MoWGe2 (P21)
functional: PET-OMAD-S (machine-learned potential)
minimum optical phonon frequency ω_min at the Γ point (imaginary modes negative): 90.35 cm^-1

Ba3TiO5 (I4/mcm), +0.5% equibiaxial strain in (110)
functional: rigid-ion Morse (force field)
strain-induced change in total energy: 0.316 meV per atom
direction-averaged in-plane stress σ_ip (positive for tension): 0.555 GPa

Li3Mg3Ag2 (Amm2)
functional: r2SCAN
remark: doubtful: it includes the strain energy of another functional's geometry
formation energy: -0.14 eV atom⁻¹

Sr2HfRuO6 (C2/m)
functional: PBE
formation energy: -2.55 eV atom⁻¹

HfZrTi2Cr8 (P3m1)
functional: PBE
crystallographic density D_x: 7.590 g/cc
mean NN distance: 2.566 Å
cell length a: 4.980 Å
length of lattice vector c: 7.959 Å
average first-shell bond length around the Cr site: 2.655 Å

NiAl7 (C2/m), (001) plane strained biaxially by -2.25%, remaining dimensions unchanged
functional: EAM (force field)
strain-induced change in total energy: 9.943 meV per atom
direction-averaged in-plane stress σ_ip (positive for tension): -5.071 GPa

Sn2FeNbO6 (P4/mmm), at a pressure of 6 GPa
functional: WC
net magnetization: 0.28 μ_B/atom

YAuCu4 (F-43m), +4.5% equibiaxial strain in (001)
functional: PBE
average DOS within approximately ±0.2 eV of the Fermi level: 0.505 states/eV per atom
strain-induced change in total energy: 23.86 meV per atom
direction-averaged in-plane stress σ_ip (positive for tension): 5.545 GPa

Ge2SbGaTe5 (P3m1), +3% equibiaxial strain in (0001)
functional: rev-vdW-DF2
volume per atom: 28.9 Å³/atom

Pb3HfZr2Se9 (P3m1)
functional: PBEsol
volume per atom: 29.0 Å³/atom

wurtzite SiGe (P63mc)
functional: SCAN
electron band mass: 0.28 m₀

HfZr3S8 (P-4m2)
functional: r2SCAN+D3(BJ)
calculated smallest direct gap: 1.169 eV

hexagonal GeSb4Te7 (P-3m1), -1.2% equibiaxial strain in (0001)
functional: rVV10
cell length a: 4.325 Å
length of lattice vector c: 24.25 Å
crystallographic density D_x: 6.139 g/cc
mean NN distance: 3.059 Å
shortest Ge nearest-neighbour distance: 3.040 Å
longest Ge–neighbour distance in the first coordination sphere: 3.040 Å
lab value: unstrained GeSb4Te7 (hexagonal, P-3m1): a = 4.21, c = 23.65 Å; unstrained GeSb4Te7 (trigonal, P-3m1): density = 6.503 g/cm³ (calculated from lattice parameters)

Cs2YAuCl6 (Fm-3m)
functional: PET-MAD-S 1.6 (machine-learned potential)
volume per atom: 30.9 Å³/atom

InAl2N3 (Cm), (010) plane strained biaxially by +3%, remaining dimensions unchanged
functional: MS2
calculated electronic band gap: 1.38 eV

Fe2PtNi (P4mm), +3% uniaxial strain along [001]
functional: PBEsol
remark: doubtful
strain-induced change in total energy: 6.609 meV per atom

MgZn2O3 (Cm), +1% equibiaxial strain in (001)
functional: PBE
cell length a: 17.25 Å
lattice constant b: 3.331 Å
length of lattice vector c: 5.197 Å
crystallographic density D_x: 4.515 g/cc
mean NN distance: 2.003 Å
shortest Mg nearest-neighbour distance: 1.989 Å

AuCu3-type ScGa3
functional: PBEsol
average DOS within approximately ±0.2 eV of the Fermi level: 0.411 states/eV per atom

beta-BiPd, uniaxial strain ∥ [100]: +1%
functional: LAK
average DOS within approximately ±0.4 eV of the Fermi level: 0.443 states/eV per atom

CsLuS2 (R-3m)
functional: LDA
electron band mass: 0.45 m₀

TaCo3 (Pm-3m), cell parameters taken from TaRu3
functional: WC
net magnetization: 0.46 μ_B/atom

GaSbSe3, nanosheet
functional: r2SCAN+SOC
remark: doubtful
electron affinity (EA): 4.45 eV

HfZr2TiSe8 (P-42m)
functional: MACE-MPA-0 (machine-learned potential)
elastic stiffness constant C11: 128.8 GPa
elastic stiffness constant C12: 56.44 GPa
elastic stiffness constant C13: 57.26 GPa
elastic stiffness constant C33: 124.2 GPa
elastic stiffness constant C44: -46.57 GPa

Mn4Ni3Pd (Im-3m), at a pressure of 8 GPa
functional: PBE
average DOS within approximately ±0.4 eV of the Fermi level: 0.707 states/eV per atom
max. atomic spin moment m_s: 3.693 Bohr magnetons